DFT results

r2SCAN predicts that Zr2WVO8 in Cmmm has a formation energy of -2.99 eV per atom. LDA predicts that Mg2PtO4 in Imma has an electron effective mass of 0.69 electron masses. SevenNet-0 (machine-learned potential) gives lead tellurite (PbTeO3) in P21/m (uniaxial [010] strain of +2%) an energy relative to the unstrained cell of 1.233 meV/atom and a uniaxial stress, positive in tension of 1.109 GPa. SevenNet-0 (machine-learned potential) predicts that CsMgBiH6 in P3m1 has a formation energy of 0.12 eV per atom.